First-principles data

compound	system	theory	remark	result
AlN	Ru incorporated on the Al sublattice (Ru_Al), charge 0, spin 1/2, about C1 symmetry, nucleus: N with 3 Al at 1.84 to 1.88 Å and 1 Ru at 2.02 Å, 2.02 Å from the atom with the most spin, the lower in isotropic coupling's size of 2 such	r2SCAN on HSE06 geometries	in a test radical the isotropic part was over 25% off the all-electron value	isotropic part of the nitrogen-14 hyperfine tensor 8.51 MHz; ¹⁴N anisotropic hyperfine constant b (A∥ = a + 2b) 4.53 MHz
GaN	Li–O defect pair (Li_Ga–O_N), charge 0, spin 1/2, about Cs symmetry, nucleus: N with 4 Ga at 1.95 to 1.96 Å, 2.99 Å from the atom with the most spin, mean of 2 alike	DFT-HSE06	-	isotropic part of the nitrogen-14 hyperfine tensor 3.96 MHz; ¹⁴N anisotropic hyperfine constant b (A∥ = a + 2b) 2.53 MHz; ¹⁴N NQCC 0.23 MHz; η_Q 0.27; spin density integrated over the atom's Voronoi cell 0.044 electrons; PAW-sphere s spin population of the atom 0.002 electrons
c-BN	H–H defect pair (H_i–H_i), charge +1, spin 1/2, about C3v symmetry, nucleus: N with 4 B at 1.51 to 1.58 Å, 2.01 Å from the atom with the most spin, mean of 3 alike	PBEsol on HSE06 geometries	this charge is never the stable one	isotropic part of the nitrogen-14 hyperfine tensor 4.44 MHz; ¹⁴N anisotropic hyperfine constant b (A∥ = a + 2b) 2.61 MHz; ¹⁴N NQCC 0.75 MHz; spin density integrated over the atom's Voronoi cell 0.038 electrons